crystal & space group & method & energy of mixing from InGa4AlN6 and InGa4AlAs6 in the P3 structure [meV/atom] \\
\hline
InGa$_{4}$AlAs$_{3}$N$_{3}$ & No. 1 & PBEsol & 180.6 \\